Computed values

r2SCAN with a full core hole run on amorphous mixed oxide of indium, gallium and zinc in the atomic proportions 3:2:1, O atom (neighbours Ga at 1.88 Å (which has 4 O), Zn at 1.97 Å (4 O), In at 2.05 Å (5 O); 2.72 Å from the defect) at an O vacancy (charge 0; the missing O was bonded to 1 In and 2 Ga; nearest metals Ga at 1.5 Å, In at 1.9 Å, Ga at 2.2 Å, Ga at 3.4 Å and Ga at 3.5 Å) (remark: such values missed their lab check; a learned potential made the glass) finished: O K-edge absorption onset shift relative to the same atom without the defect = 0.02 eV, O K-edge XANES centroid shift (same atom, with defect minus without) = -0.16 eV